Q: What does DFT-r2SCAN give for the TaPt8 (110) surface [I4/mmm, #139] (thickness t = 5.9 Å)?
A: The work function is 5.45 eV.

Task: estimate the DFT-r2SCAN result for Sr replacing Ba (SrBa) (9-fold site) in Ba5Al5P [P-6m2, #187] (sublattice concentration 1/15).
Answer: lattice constant a 5.935 Å, lattice constant c 11.01 Å, mean distance from the doped site to its 9 nearest neighbours 3.497 Å and change in volume per atom -0.396 %

Task: estimate the PET-OMat-S (machine-learned potential) result for Ru replacing Ir (RuIr) in CrIrGa2 [Fm-3m, #225] (sublattice concentration 1/8).
Answer: substitution energy 0.08 eV

Q: What does r2SCAN+rVV10 give for the Sc3FeGa3Sn2 (10-10) surface [P-62m, #189] (thickness t = 12.0 Å)?
A: The surface energy is 1.22 J/m2.

Task: estimate the r2SCAN+rVV10 result for a freestanding sheet of Ga4Se3S [C2/m, #12] (2-layer).
Answer: hole mass (harmonic mean over directions) 3.010 m_e

Task: estimate the r2SCAN+SOC result for the D03 Ta3W (110) surface (thickness t = 9.2 Å).
Answer: density of states within about 0.2 eV of the Fermi level 1.032 states/eV per atom

Q: What does DFT-HSE06 give for the La3Co3Sb (0001) surface [P63/m, #176] (thickness t = 8.5 Å) (remark: doubtful)?
A: The work function is 2.87 eV.

Task: estimate the DFT-r2SCAN result for a neutral Au-on-Zn antisite (site 3 of 3) in Ba2PdAu3Zn4 [P-4m2] (30-atom cell, from the pure elements).
Answer: formation energy -0.10 eV

Task: estimate the DFT-PBEsol result for a neutral Si vacancy (VSi) in Ba3Ge2Si2 [Immm, #71] (relative to the pure elements, supercell of 35 atoms).
Answer: formation energy 0.93 eV

Q: What does PET-OMat-S (machine-learned potential) give for Ir4SbAs3S4 [R3, #146]?
A: The bulk modulus is 149 GPa.

Q: What does DFT-HSE06 give for the BaPdP (100) surface [I41md, #109] (thickness t = 6.6 Å) (remark: doubtful: it includes the strain energy of another functional's geometry)?
A: The surface energy is 0.87 J/m2.

Task: estimate the DFT (LDA) result for a neutral Pt-on-Ge antisite in Pt4GeSi [P4/mmm] (24-atom cell).
Answer: density of states within about 0.4 eV of the Fermi level 0.395 states/eV per atom

Q: What does DFT-r2SCAN give for RaCoO6At [P312, #149]?
A: The mean electron effective mass is 1.18 m_e.

Task: estimate the r2SCAN+SOC result for a neutral U vacancy in UNiO4 [Imma] (24-atom cell) (remark: doubtful: the moment doesn't fit the electron count, so bands are partly filled on this k-mesh).
Answer: net spin moment of the cell 4.512 μB, largest spin moment on one atom 1.035 μB and largest orbital moment on one atom, in size 0.082 μB

Q: What does SOGGA11 give for Hf replacing vanadium (Hf_V) in Nb2VPt [P42/mmc, #131] (sublattice concentration 1/8)?
A: The density of states within about 0.4 eV of the Fermi level is 1.119 states/eV per atom and the largest spin moment on one atom is 0.003 μB.

Task: estimate the HISS result for Ni6ZnSn [P-6m2].
Answer: density of states within about 0.4 eV of the Fermi level 0.228 states/eV per atom, spin polarisation near the Fermi level -14.08 % and largest spin moment on one atom 0.760 μB

Q: What does PET-OMAD-S (machine-learned potential) give for Sc9ZrIn2 [P4/mmm, #123]?
A: The shear modulus (Hill average) is 35.86 GPa, the Young's modulus (Hill average) is 88.34 GPa, the elastic constant C11 is 83.45 GPa, the elastic constant C12 is 46.53 GPa, the elastic constant C13 is 36.90 GPa and the elastic constant C33 is 86.63 GPa.

Task: estimate the HISS result for the Cr2TaNbC4 (11-20) surface [R-3m, #166] (thickness t = 6.1 Å) (remark: doubtful: it includes the strain energy of another functional's geometry).
Answer: surface energy 3.63 J/m2

Task: estimate the DFT-HSE06 result for As substituting for Sb (site 2 of 3) in In5AlSb6 [P-4m2] (1 in 24).
Answer: calculated widest gap near the Fermi level 0.528 eV and calculated gap between filled and empty levels 0.528 eV

Q: What does DFT-r2SCAN give for the Ga3Al2N2Sb3 (010) surface [Cm, #8] (thickness t = 5.7 Å)?
A: The electron affinity is 4.31 eV.

Task: estimate the DFT-PBEsol result for a freestanding sheet of U4O8Br3Cl.
Answer: net magnetic moment 0.25 μB/atom

Task: estimate the DFT-HSE06 result for Ba2ThAg2Se5 [C2/m, #12].
Answer: volume 29.3 Å³/atom

Task: estimate the HSEsol result for the (110) surface of Pb3Se2Te [P2/m] (11.4 Å film).
Answer: calculated band gap 0.90 eV

Q: What does BEEF-vdW give for a neutral interstitial Ar atom (Ar_i) in Ba4LaSn3O12 [Im-3m, #229] (supercell of 40 atoms)?
A: The density of states within about 0.4 eV of the Fermi level is 0.553 states/eV per atom.

Q: What does BLYP give for BeZn2CdSeTe3 [Cm, #8]?
A: The calculated band gap is 0.94 eV.

Task: estimate the DFT-HSE06 result for Cd2OS [Cm, #8].
Answer: lattice constant a 12.85 Å, lattice constant b 3.880 Å, lattice constant c 6.632 Å and β of the conventional cell 101.6 °

Task: estimate the DFT-HSE06 result for the Y3RhPd2In2Sn (010) surface [Amm2, #38] (thickness t = 13.2 Å).
Answer: calculated band gap 0.00 eV

Task: estimate the DFT-r2SCAN result for HgZnS2 [Pna21, #33].
Answer: volume 22.5 Å³/atom

Q: What does DFT-PBEsol give for the MgCdSe2 (010) surface [Cm, #8] (thickness t = 4.3 Å)?
A: The ionization energy is 6.10 eV.

Task: estimate the vdW-DF3-opt1 result for Sr2MgPt2Sn3 [Cm, #8] (remark: doubtful: it includes the strain energy of another functional's geometry).
Answer: formation energy -0.79 eV/atom

Q: What does DFT-PBEsol give for Mn substituting for Ti (next to 6 Ge) in Ti3SiGe2 [P63/mmc] (1 in 18)?
A: The density of states within about 0.4 eV of the Fermi level is 0.455 states/eV per atom, the spin polarisation near the Fermi level is 6.03 %, the net spin moment of the cell is 2.834 μB and the largest spin moment on one atom is 2.649 μB.

Q: What does DFT-r2SCAN give for LaPtPdIn [P-6m2, #187]?
A: The density of states within about 0.4 eV of the Fermi level is 0.462 states/eV per atom.